Computed values

We ran B3LYP on Ba2 Nb1 O6 Sc1 (#123) and found that its calculated electronic band gap is 2.13 eV.

When As1 In2 N1 (#115) is calculated with PBEsol+D3, the cell volume per atom is 21.3 A^3/atom.